Simulation summary

Crystal	Space group	System	Functional	Remark	Defect formation energy [eV]
Sc3S4	#139	Vac_Sc⁰ defect (site 2 of 2), Sc-rich limit, 35-atom supercell	WC	doubtful: it includes the strain energy of another functional's geometry	3.7
YFBr2	-	Vac_F⁰ defect in a sheet, 36-site supercell, all Δμ = 0 relative to the elemental phases	DFT (PBEsol)	-	6.6
HfTiMo2N2	Pm	neutral Mo-on-Hf antisite, 24-atom cell, from the pure elements	SCAN	doubtful: it includes the strain energy of another functional's geometry	1.9
Cs2K2HgAs2	#166	Cs_K⁰ defect, 28-site supercell, all Δμ = 0 relative to the elemental phases	SevenNet-l3i5 (machine-learned potential)	-	0.1
Zr5Ge3	#69	Vac_Zr⁰ defect (site 1 of 3), Ge-rich limit, 32-atom supercell	PET-OMAD-S (machine-learned potential)	-	0.9
Ba2WAlO6	I4/mmm	neutral Ba vacancy, 30-atom cell, from the pure elements	DFT (PBEsol)	-	3.0
Cd3ZnS2Te2	#156	Cd_Te⁰ defect (next to 4 Cd), 32-site supercell, all Δμ = 0 relative to the elemental phases	AM05	doubtful: it includes the strain energy of another functional's geometry	2.6
YPtPdIn	P-3m1	neutral Pt vacancy, 32-atom cell, from the pure elements	rev-vdW-DF2	doubtful: it includes the strain energy of another functional's geometry	1.9
Ag7Al	#123	Vac_Ag⁰ defect (site 3 of 4), Ag-rich limit, 32-atom supercell	hybrid DFT (HSE06)	doubtful: it includes the strain energy of another functional's geometry	0.8
In3Al3P4Sb2	#1	Vac_In⁰ defect (next to 3 P and 1 Sb), 48-site supercell, all Δμ = 0 relative to the elemental phases	DFT (LDA)	doubtful: it includes the strain energy of another functional's geometry	2.4
La2Pd3Zn4Al	#115	He_i⁰ defect, 30-site supercell, all Δμ = 0 relative to the elemental phases	r²SCAN+SOC	doubtful: it includes the strain energy of another functional's geometry	1.8
Hf4ZnInN2	#187	Hf_Zn⁰ defect, 32-site supercell, all Δμ = 0 relative to the elemental phases	PET-OMat-S (machine-learned potential)	-	0.6
Y2ScGaN4	#12	Vac_Y⁰ defect, 32-site supercell, all Δμ = 0 relative to the elemental phases	hybrid DFT (HSE06)	doubtful: it includes the strain energy of another functional's geometry	8.9
Ca2Pd3AgAs4	#115	Ag_i⁰ defect, 40-site supercell, all Δμ = 0 relative to the elemental phases	PET-OMat-S (machine-learned potential)	-	1.7
YCu3O4	#223	Vac_Y⁰ defect, 32-site supercell, all Δμ = 0 relative to the elemental phases	rMS-RPBEl	doubtful: it includes the strain energy of another functional's geometry	6.8
Fr2HgF6	#225	Hg_i⁰ defect, 36-site supercell, all Δμ = 0 relative to the elemental phases	hybrid DFT (HSE06)	doubtful: it includes the strain energy of another functional's geometry	-7.1
Zr2RuGe2	#127	Ru_i⁰ defect, 30-site supercell, all Δμ = 0 relative to the elemental phases	DFT (PBEsol)	-	1.4
Sc6InN7	R-3	neutral N vacancy (next to 1 In and 5 Sc), 28-atom cell, from the pure elements	rSCAN	doubtful: it includes the strain energy of another functional's geometry	3.4
ordered Ga0.125Al0.875N	#38	Vac_Ga⁰ defect, 64-site supercell, all Δμ = 0 relative to the elemental phases	PET-OMat-S (machine-learned potential)	-	5.1
ZrNbGa	P4/nmm	neutral Nb vacancy, 24-atom cell, from the pure elements	PET-OMAD-S (machine-learned potential)	-	1.9
Nb6WRh	#139	Vac_W⁰ defect, 32-site supercell, all Δμ = 0 relative to the elemental phases	DFT (r2SCAN)	-	2.2
VIr7	Fm-3m	neutral O interstitial, 32-atom cell, Ir-rich	hybrid DFT (HSE06)	doubtful: it includes the strain energy of another functional's geometry	0.5
MgRh2NiN	#123	Vac_N⁰ defect, 30-site supercell, all Δμ = 0 relative to the elemental phases	DFT (PBEsol)	-	0.0
GdCu2O4	I41/a	neutral H interstitial, 28-atom cell, from the pure elements	PET-OMat-S (machine-learned potential)	-	0.0
Y5InAl2	#69	Vac_Y⁰ defect (9-fold site), 32-site supercell, all Δμ = 0 relative to the elemental phases	vdW-DF3-opt1	doubtful: it includes the strain energy of another functional's geometry	2.5
Sr4Au5Ge3	#8	He_i⁰ defect, 36-site supercell, all Δμ = 0 relative to the elemental phases	BEEF-vdW	doubtful: it includes the strain energy of another functional's geometry	1.1
Ni4Zn3Ga	#51	Vac_Ga⁰ defect, 32-site supercell, all Δμ = 0 relative to the elemental phases	DFT (r2SCAN)	-	2.5
CeMnSi	#129	Vac_Mn⁰ defect, 24-site supercell, all Δμ = 0 relative to the elemental phases	DFT (PBEsol)	-	1.4
RbCrCl3	#15	H_i⁰ defect, 40-site supercell, all Δμ = 0 relative to the elemental phases	hybrid DFT (HSE06)	not the ground state; doubtful: it includes the strain energy of another functional's geometry	1.2
Al4N3P	P3m1	neutral P-on-Al antisite (site 4 of 4), 32-atom cell, from the pure elements	DFT (r2SCAN)	-	0.6
CaPt2ZnSi	#129	Vac_Ca⁰ defect, 30-site supercell, all Δμ = 0 relative to the elemental phases	SOGGA	doubtful: it includes the strain energy of another functional's geometry	3.7
Ti6PtNiSi8	Pm	neutral Ti vacancy (site 2 of 6), 32-atom cell, from the pure elements	SCAN+rVV10	doubtful: it includes the strain energy of another functional's geometry	2.9